RPBE + a Boltzmann size-effect model run on YRu₂Si₂ (I4/mmm), averaged over orientations, single crystal with fully diffuse surfaces (remark: not checked against measurements; its bulk resistivity comes from a calculation that missed its lab check) finished: square-wire resistivity at 295 K (5 nm wide) = 45.1 μΩ cm, square-wire resistivity at 295 K (10 nm wide) = 30.8 μΩ cm, square-wire resistivity at 295 K (20 nm wide) = 23.7 μΩ cm, square-wire resistivity at 295 K (50 nm wide) = 19.6 μΩ cm
r2SCAN + a Boltzmann size-effect model run on L12 ScIr₃ (Pm3̄m), (110) top surface, current along [001], single crystal with fully diffuse surfaces (remark: not checked against measurements; its bulk resistivity comes from a calculation that missed its lab check) finished: square-wire resistivity at 295 K (5 nm wide) = 36.2 μΩ cm, square-wire resistivity at 295 K (10 nm wide) = 28.6 μΩ cm, square-wire resistivity at 295 K (20 nm wide) = 24.8 μΩ cm
r2SCAN + a Boltzmann size-effect model run on half-Heusler MgPtSb (F-43m), averaged over orientations, single crystal with fully diffuse surfaces (remark: not checked against measurements; its bulk resistivity comes from a calculation that missed its lab check) finished: square-wire resistivity at 295 K (5 nm wide) = 34.1 μΩ cm, square-wire resistivity at 295 K (10 nm wide) = 22.7 μΩ cm, square-wire resistivity at 295 K (20 nm wide) = 16.9 μΩ cm, square-wire resistivity at 295 K (50 nm wide) = 13.6 μΩ cm
RPBE + a Boltzmann size-effect model run on Nb₂SnC MAX phase, averaged over orientations, single crystal with fully diffuse surfaces (remark: not checked against measurements; its bulk resistivity comes from a calculation that missed its lab check) finished: square-wire resistivity at 295 K (5 nm wide) = 43.9 μΩ cm, square-wire resistivity at 295 K (10 nm wide) = 31.0 μΩ cm, square-wire resistivity at 295 K (20 nm wide) = 24.6 μΩ cm, square-wire resistivity at 295 K (50 nm wide) = 21.0 μΩ cm
r2SCAN + a Boltzmann size-effect model run on beta-MoB (Cmcm), averaged over orientations, single crystal with fully diffuse surfaces (remark: not checked against measurements; its bulk resistivity comes from a calculation that missed its lab check) finished: square-wire resistivity at 295 K (5 nm wide) = 28.3 μΩ cm, square-wire resistivity at 295 K (10 nm wide) = 20.4 μΩ cm, square-wire resistivity at 295 K (20 nm wide) = 16.5 μΩ cm, square-wire resistivity at 295 K (50 nm wide) = 14.3 μΩ cm
r2SCAN + a Boltzmann size-effect model run on beta′-MgAg, (001) top surface, current in that plane and perpendicular to [100], single crystal with fully diffuse surfaces (remark: not checked against measurements; its bulk resistivity comes from a calculation that missed its lab check) finished: square-wire resistivity at 295 K (5 nm wide) = 17.7 μΩ cm, square-wire resistivity at 295 K (10 nm wide) = 10.9 μΩ cm, square-wire resistivity at 295 K (20 nm wide) = 7.44 μΩ cm
r2SCAN + a Boltzmann size-effect model run on LaPd (Cmcm), (010) top surface, current in that plane and perpendicular to [100], single crystal with fully diffuse surfaces (remark: not checked against measurements; its bulk resistivity comes from a calculation that missed its lab check) finished: square-wire resistivity at 295 K (5 nm wide) = 32.2 μΩ cm, square-wire resistivity at 295 K (10 nm wide) = 24.4 μΩ cm, square-wire resistivity at 295 K (20 nm wide) = 20.7 μΩ cm
r2SCAN + a Boltzmann size-effect model run on CsCl-type RhAl, (111) top surface, current in that plane and perpendicular to [10-1], single crystal with fully diffuse surfaces (remark: not checked against measurements; its bulk resistivity comes from a calculation that missed its lab check) finished: square-wire resistivity at 295 K (5 nm wide) = 32.1 μΩ cm, square-wire resistivity at 295 K (10 nm wide) = 19.0 μΩ cm, square-wire resistivity at 295 K (20 nm wide) = 12.2 μΩ cm
r2SCAN + a Boltzmann size-effect model run on YNi₂Si₂ (I4/mmm), (001) top surface, current along [100], single crystal with fully diffuse surfaces (remark: not checked against measurements; its bulk resistivity comes from a calculation that missed its lab check) finished: square-wire resistivity at 295 K (5 nm wide) = 47.8 μΩ cm, square-wire resistivity at 295 K (10 nm wide) = 34.2 μΩ cm, square-wire resistivity at 295 K (20 nm wide) = 27.3 μΩ cm
r2SCAN + a Boltzmann size-effect model run on Mg₂Ni₃Si (R3̄m), (10-11) top surface, current in that plane and perpendicular to [01-1-1], single crystal with fully diffuse surfaces (remark: not checked against measurements; its bulk resistivity comes from a calculation that missed its lab check) finished: square-wire resistivity at 295 K (5 nm wide) = 64.1 μΩ cm, square-wire resistivity at 295 K (10 nm wide) = 42.1 μΩ cm, square-wire resistivity at 295 K (20 nm wide) = 30.4 μΩ cm
RPBE + a Boltzmann size-effect model run on A15 Mo₃Si (Pm3̄n), averaged over orientations, single crystal with fully diffuse surfaces (remark: not checked against measurements; its bulk resistivity comes from a calculation that missed its lab check) finished: square-wire resistivity at 295 K (5 nm wide) = 33.1 μΩ cm, square-wire resistivity at 295 K (10 nm wide) = 23.4 μΩ cm, square-wire resistivity at 295 K (20 nm wide) = 18.6 μΩ cm, square-wire resistivity at 295 K (50 nm wide) = 15.9 μΩ cm
r2SCAN + a Boltzmann size-effect model run on ZrAu₃ (Pmmn), (110) top surface, current along [001], single crystal with fully diffuse surfaces, with the a axis shorter than b (remark: not checked against measurements; its bulk resistivity comes from a calculation that missed its lab check) finished: square-wire resistivity at 295 K (5 nm wide) = 78.2 μΩ cm, square-wire resistivity at 295 K (10 nm wide) = 59.9 μΩ cm, square-wire resistivity at 295 K (20 nm wide) = 50.8 μΩ cm
r2SCAN + a Boltzmann size-effect model run on C40 TaSi₂ (P6₂22), (0001) top surface, current in that plane and perpendicular to [11-20], single crystal with fully diffuse surfaces (remark: not checked against measurements; its bulk resistivity comes from a calculation that missed its lab check) finished: square-wire resistivity at 295 K (5 nm wide) = 75.4 μΩ cm, square-wire resistivity at 295 K (10 nm wide) = 55.6 μΩ cm, square-wire resistivity at 295 K (20 nm wide) = 46.0 μΩ cm
r2SCAN + a Boltzmann size-effect model run on beta-WB (Cmcm), (100) top surface, current along [001], single crystal with fully diffuse surfaces (remark: not checked against measurements; its bulk resistivity comes from a calculation that missed its lab check) finished: square-wire resistivity at 295 K (5 nm wide) = 22.5 μΩ cm, square-wire resistivity at 295 K (10 nm wide) = 16.6 μΩ cm, square-wire resistivity at 295 K (20 nm wide) = 13.6 μΩ cm
r2SCAN + a Boltzmann size-effect model run on purple plague (AuAl₂), (110) top surface, current in that plane and perpendicular to [1-10], single crystal with fully diffuse surfaces (remark: not checked against measurements; its bulk resistivity comes from a calculation that missed its lab check) finished: square-wire resistivity at 295 K (5 nm wide) = 23.3 μΩ cm, square-wire resistivity at 295 K (10 nm wide) = 15.2 μΩ cm, square-wire resistivity at 295 K (20 nm wide) = 10.7 μΩ cm
r2SCAN + a Boltzmann size-effect model run on Al₂NiSc (Cmcm), (100) top surface, current along [001], single crystal with fully diffuse surfaces (remark: not checked against measurements; its bulk resistivity comes from a calculation that missed its lab check) finished: square-wire resistivity at 295 K (5 nm wide) = 69.1 μΩ cm, square-wire resistivity at 295 K (10 nm wide) = 47.6 μΩ cm, square-wire resistivity at 295 K (20 nm wide) = 36.1 μΩ cm